First-principles data

HSE06+D3(BJ) run on C4H6Cl10Si4 in P-1, No. 2, at 4 GPa finished: effective mass of electrons = 1.25 m₀
TASK run on BeCaNH in P3m1, No. 156 finished: effective mass of electrons = 0.64 m₀
r²SCAN run on perovskite KZnF3 in Pm-3m, +1.2% biaxial strain in the (110) plane finished: effective mass of electrons = 0.46 m₀
GGA-PBEsol run on 3R-CuCNS, [11-20] axis strained by +1.6%, remaining dimensions unchanged (remark: doubtful) finished: effective mass of electrons = 1.44 m₀
GGA-PBEsol run on silver antimony sulfide in Pnma, No. 62, (010) in-plane biaxial strain of +1% (remark: doubtful) finished: effective mass of electrons = 0.33 m₀
rev-vdW-DF2 run on carbon dioxide in Pa-3, No. 205, ε_[110] = -1.5%, uniaxial finished: effective mass of electrons = 0.72 m₀
r2SCAN+rVV10 run on Pt2TiS2Se4 in Cm, No. 8 finished: effective mass of electrons = 0.56 m₀
HSE run on AuRb2Cs3SbAs in R3m, No. 160 finished: effective mass of electrons = 0.21 m₀